According to r2SCAN+rVV10, HCl/aminated m-HfO$_2$(001) (3.8 μ-NH$_2$ and 3.8 μ-OH per nm²) (molecularly adsorbed at 0.95 per nm²) (remark: the surface is metastable, as it has a lower form; at best metastable, as a reacted form is lower in r2SCAN+rVV10) has a shortest donor-H-to-acceptor distance in Cl-H···O hydrogen bonds from the adsorbate of 1.73 Å and a maximum adsorption-induced Cl–H bond length change of 0.048 Å.
At the r2SCAN+rVV10 level, EtI adsorbed on amorphous Si2N2O with 1.7 NH2, 3.4 OH and 3.4 NH per nm² (molecularly adsorbed at 0.85 per nm²) (remark: one small patch, and a learned potential made the glass; the surface is metastable, as it has a lower form) shows a closest H···I hydrogen-bonding contact, surface N-H as donor of 2.79 Å, a maximum adsorption-induced I–C bond length change of 0.012 Å, a maximum adsorption-induced C–H bond length change of 0.002 Å and a maximum change in C–C bond length upon adsorption of 0.001 Å.
According to r2SCAN+rVV10, aniline adsorbed on fluorinated rutile TiO2(110), with 5.2 terminal F and 5.2 bridging F per nm² (molecularly adsorbed at 0.87 per nm²) (remark: the gap nearly closes, so it's sensitive to the cell and method; the surface is metastable, as it has a lower form) has a shortest donor-H-to-acceptor distance in N-H···F hydrogen bonds from the adsorbate of 1.92 Å, a maximum adsorption-induced C–N bond length change of -0.049 Å and a maximum change in C–C bond length upon adsorption of 0.021 Å.
According to r2SCAN+rVV10, MeNH2 adsorbed on β-Si3N4(0001) with 6.0 NH2 and 6.0 NH per nm² (molecularly adsorbed at 0.67 per nm²) has a shortest N-H···N hydrogen bond length, from the adsorbate's H to the acceptor of 2.34 Å, a maximum adsorption-induced N–H bond length change of 0.005 Å, a maximum adsorption-induced C–H bond length change of 0.004 Å and a maximum adsorption-induced C–N bond length change of -0.003 Å.
According to r2SCAN+rVV10, aniline adsorbed on α-quartz SiO2(0001) with 9.7 geminal silanols per nm² (molecularly adsorbed at 0.70 per nm²) has a closest H···N hydrogen-bonding contact, surface O-H as donor of 1.62 Å and a maximum adsorption-induced C–N bond length change of 0.030 Å.
According to r2SCAN+rVV10, butanal adsorbed on TiN(111), with a full layer of O in the places of the next N, and H on one O in three (molecularly adsorbed at 1.08 per nm²) (remark: an idealized termination; at best metastable, as a reacted form is lower in r2SCAN+rVV10) has a shortest O-H···O hydrogen bond length, from surface H to acceptor O of 1.72 Å and a maximum adsorption-induced C–O bond length change of 0.012 Å.
According to r2SCAN+rVV10, (3-aminopropyl)triethoxysilane adsorbed on hydroxylated α-Al2O3(0001), with 15.3 bridging OH per nm² (coverage 0.73 per nm², intact) has a closest H···N hydrogen-bonding contact, surface O-H as donor of 1.82 Å, a maximum adsorption-induced C–O bond length change of 0.013 Å and a maximum adsorption-induced Si–O bond length change of 0.012 Å.
At the r2SCAN+rVV10 level, PCl$_3$ adsorbed on Si(100)-(2×1) with one OH and one H per dimer, all OH on the same side of the row (molecularly adsorbed at 0.85 per nm²) (remark: at best metastable, as a reacted form is lower in r2SCAN+rVV10) shows a closest H···Cl hydrogen-bonding contact, surface O-H as donor of 2.42 Å and a maximum adsorption-induced P–Cl bond length change of 0.027 Å.